We ran optB88-vdW on SnIn2Pd4Ca (space group R-3m) and found that its density of electronic states g(E) within roughly 0.2 eV on either side of the Fermi level is 0.336 states/eV per atom.